amorphous Ga-Zn oxide (Ga:Zn = 5:1), Ga atom (bonded to 5 O at 1.87 to 2.07 Å), defect-free, quenched sample 5 by r2SCAN (remark: such values missed their lab check; a learned potential made the glass) -> quadrupole coupling C_Q of ⁷¹Ga -11.4 MHz, field-gradient asymmetry η 0.37
amorphous Ga2O3, Ga atom (bonded to 4 O; 3.74 Å from the defect) at an O vacancy (charge +2; the missing O was bonded to 3 Ga; nearest metals Ga at 2.4 Å, Ga at 2.7 Å, Ga at 2.8 Å, Ga at 3.0 Å and Ga at 3.0 Å) by r2SCAN (remark: such values missed their lab check; a learned potential made the glass) -> quadrupole coupling C_Q of ⁷¹Ga -9.0 MHz, field-gradient asymmetry η 0.79
amorphous In-Ga oxide (In:Ga = 1:5), Ga atom (bonded to 4 O; 4.00 Å from the defect) at an O vacancy with one H 2.8 Å away (charge -1; as H on metal; the missing O was bonded to 3 Ga; the metals nearest to the vacant site are Ga at 1.5 Å, Ga at 1.7 Å, Ga at 2.2 Å, Ga at 3.2 Å and Ga at 3.3 Å) by r2SCAN (remark: such values missed their lab check; a learned potential made the glass; metals trap two of the electrons, and in HSE06 such forms are almost never as stable as charge +1) -> quadrupole coupling C_Q of ⁷¹Ga 29.2 MHz, field-gradient asymmetry η 0.49
amorphous Ga-Zn oxide (Ga:Zn = 2:1), Ga atom (bonded to 4 O; 3.57 Å from the defect) at an O vacancy holding two H (charge +2; as one H on metal and a hydroxyl; the missing O was bonded to 2 Ga and 2 Zn; nearest metals Ga at 1.7 Å, Ga at 2.3 Å, Zn at 2.4 Å, Zn at 2.5 Å and Ga at 3.5 Å) by HSE06 on r2SCAN geometries (remark: such values missed their lab check; a learned potential made the glass) -> quadrupole coupling C_Q of ⁷¹Ga -19.9 MHz